DFT results

At the PBEsol on HSE06 geometries level, a Pt substitutional on Al (Pt_Al) in w-aluminium nitride (charge -1, spin 1, about Cs symmetry, nucleus: N with 3 Al at 1.82 to 1.85 Å and 1 Pt at 2.17 Å, 2.17 Å from the atom with the most spin, mean of 2 alike) shows an isotropic ¹⁴N hyperfine coupling a of 6.76 MHz, an axial ¹⁴N hyperfine coupling b (A∥ = a + 2b) of 3.85 MHz, a quadrupole coupling eQVzz/h of ¹⁴N of 2.21 MHz and a net spin on the atom (in its Voronoi cell) of 0.185 electrons. At the hybrid DFT (HSE06) level, Li on Ga's site next to P on N's site in wurtzite GaN (P63mc) (charge -1, spin 1/2, about C3v symmetry, nucleus: N with 3 Ga at 1.89 to 1.90 Å and 1 Li at 1.96 Å, 3.1 Å from the atom with the most spin, mean of 3 alike) shows an isotropic ¹⁴N hyperfine coupling a of 12.1 MHz, an axial ¹⁴N hyperfine coupling b (A∥ = a + 2b) of 4.34 MHz, a quadrupole coupling eQVzz/h of ¹⁴N of -1.83 MHz, a field-gradient asymmetry η of 0.23, a net spin on the atom (in its Voronoi cell) of 0.084 electrons and a net s spin on the atom (in its PAW sphere) of 0.005 electrons. According to PBEsol on HSE06 geometries, a Be–Be defect pair (Be_B–Be_B) in hexagonal boron nitride (at the measured lattice, charge +1, spin 3/2, about C1 symmetry, nucleus: N with 2 B at 1.45 Å and 1 Be at 1.66 Å, 2.68 Å from the atom with the most spin) has an isotropic ¹⁴N hyperfine coupling a of 4.36 MHz, an axial ¹⁴N hyperfine coupling b (A∥ = a + 2b) of 5.78 MHz, a quadrupole coupling eQVzz/h of ¹⁴N of 2.76 MHz and a net spin on the atom (in its Voronoi cell) of 0.377 electrons.